Simulation summary

NaCsSb in I4/mmm, (100) slab, 8.2 Å thin film
functional: DFT-PBEsol
work function: 2.68 eV

Heusler InAu2Y, (110) slab, 7.3 Å thin film
functional: v2-sregTM
work function: 3.93 eV

InAu4Sc2Mg, (11-20) film, around 12 Å thick, {110} surface in the parent cubic setting, substitutional Al on the outermost In sites
functional: DFT-PBEsol
work function: 4.04 eV

RhSn4 in P4/nbm, (100) surface, 12.6 Å film
functional: DFT-r2SCAN
work function: 4.28 eV

Heusler GaMnCo2, (110) slab, 8.0 Å thin film
functional: vdW-DF-cx
work function: 4.60 eV

InRu4Sc5 in P4/mmm, (101) slab, 9.4 Å thin film
functional: N12
work function: 3.35 eV

IrNbSr in P4/nmm, (100) slab, 6.8 Å thin film
functional: MS-PBEl
work function: 3.14 eV

SnAgBa in P213, (001) slab, 14.5 Å thin film
functional: HISS
work function: 3.32 eV

Zr2AuGe2 in P4/mbm, (100) surface, 10.2 Å film
functional: DFT-PBEsol
work function: 3.58 eV

ZnAgPd3 in C2/m, (001) slab, 14.1 Å thin film
functional: r²SCAN+SOC
work function: 4.38 eV

orthorhombic ruthenium diboride, (100) slab, 7.1 Å thin film
functional: r²SCAN+rVV10
work function: 4.98 eV

YScPd2, (110) film, about 7 Å thick
functional: MS-B86bl
work function: 3.28 eV

Ti2ZrScP2 in I4mm, (100) slab, 3.7 Å thin film
functional: DFT-HSE06
work function: 3.56 eV

ordered Hf0.2Zr0.8C in I4/mmm, (110) slab, 4.7 Å thin film
functional: SG4
work function: 2.97 eV

CoRuTi2Si2 in Pmn21, (100) slab, 5.7 Å thin film
functional: DFT-r2SCAN
work function: 4.50 eV

PtY5Te4 in I4/mmm, (110) slab, 11.9 Å thin film
functional: DFT-HSE06
work function: 3.10 eV

Ru2ZrSi2 in I4/mmm, (100) slab, 8.1 Å thin film
functional: r²SCAN+SOC
work function: 4.75 eV

Ru2NdP2 in I4/mmm, (100) slab, 4.0 Å thin film
functional: DFT-PBEsol
remark: not the ground state
work function: 4.16 eV

ordered W0.5Mo0.5, (111) film, around 7 Å in thickness
functional: DFT-PBEsol
work function: 4.33 eV

HfScN2 in P4/mmm, (110) slab, 11.2 Å thin film
functional: optB86b-vdW
work function: 2.33 eV

rutile VO2 in P42/mnm, (110) surface, 9.6 Å film
functional: HSE12s
remark: doubtful: this k-mesh is coarse for a metal
work function: 6.82 eV
experiment: VO2 (P21/c): work function 4.81 eV

FeIr5 in Cm, (010) surface, 8.1 Å film
functional: HSE12s
remark: doubtful
work function: 4.71 eV

PtRhFeMg in F-43m, (110) slab, 6.4 Å thin film
functional: HISS
remark: doubtful: the cells may be in different spin or electronic states, so their differences needn't come from the stated change
work function: 4.23 eV

AlLa2Si in Amm2, (010) slab, 11.2 Å thin film
functional: HISS+SOC
work function: 3.17 eV

Y3Pt2Ga4 in C2/m, (110) surface, 7.9 Å film
functional: DFT-PBEsol
work function: 3.92 eV

YRhZn, (10-10) film, about 12 Å thick (on the ordered crystal's own axes)
functional: BEEF-vdW
work function: 3.31 eV

Cs2TaBr6 in Fm-3m, (110) surface, 7.5 Å film
functional: DFT-PBEsol
work function: 3.79 eV

Y3Rh2NiIn3 in P-62m, (10-10) surface, 6.4 Å film
functional: r²SCAN+rVV10
work function: 3.33 eV

AlFeGe in P4/nmm, (001) slab, 5.5 Å thin film
functional: HISS
work function: 4.03 eV

ZnPdYb, (001) film, around 8 angstroms thick, outermost ytterbium swapped out for lanthanum
functional: DFT-r2SCAN
work function: 2.58 eV

In3Hf5, (110) film, around 11 Å thick, {100} surface in the parent cubic setting, substitutional Mg on the outermost In sites
functional: DFT-HSE06
work function: 3.81 eV

Ag2ScY3 in P4/mmm, (101) slab, 13.6 Å thin film
functional: DFT (LDA)
work function: 2.92 eV